crystal & space group & system & theory & remark & result \\
\hline
TiC3O8 & C2 & - & DFT-r2SCAN & doubtful & hole conductivity effective mass (directional harmonic mean) 3.457 m_0 \\
Sc$_{5}$GaN$_{6}$ & P3m1 & on the lattice of In5GaN6 & DFT-PBEsol & - & single-crystal elastic constant C33 152.7 GPa; single-crystal elastic constant C44 53.85 GPa; Poisson's ratio (Hill) 0.285; longitudinal sound speed in the polycrystalline material 7.136 km s⁻¹; S-wave velocity of the polycrystalline material 3.915 km s⁻¹; Debye temperature Θ$_{D}$ from the average sound velocity 529.3 K \\